Simulation summary

Within PET-OMat-S (machine-learned potential), CaHgSn [P63mc] is found to have an average volume per atom of 27.2 Å3/atom.
Cd4ZnTe5 [Cm] was studied in PET-MAD-S 1.6 (machine-learned potential), where its average volume per atom equals 33.7 Å3/atom.
Sc5Fe [P-1] was studied in r²SCAN+rVV10, where its average volume per atom equals 21.4 Å3/atom.
Within DFT-r2SCAN, SrLa5In4 [P4/mmm] is found to have an average volume per atom of 34.5 Å3/atom.
Mn2BrI5 [Amm2] was studied in rev-vdW-DF2, where its average volume per atom equals 32.6 Å3/atom.
Within DFT (LDA), NbMnNiAl [F-43m] is found to have an average volume per atom of 12.6 Å3/atom.
In2GeS5 [P1] was studied in DFT-r2SCAN, where its average volume per atom equals 28.3 Å3/atom.
Mg4ZnSn3 [P4/mmm] was studied in r²SCAN+D3(BJ)-ATM, where its average volume per atom equals 21.6 Å3/atom.
Within DFT-r2SCAN, RaPtBr5Cl [Cm] is found to have an average volume per atom of 31.5 Å3/atom.
Within PET-OMat-S (machine-learned potential), BaMgSnAs2 [Cmc21] is found to have an average volume per atom of 29.2 Å3/atom.
Y4Ag4SeS3Te4 [Cm] was studied in DFT-r2SCAN, where its average volume per atom equals 26.2 Å3/atom.
Ge2O3 [R-3] was studied in rev-vdW-DF2, where its average volume per atom equals 13.7 Å3/atom.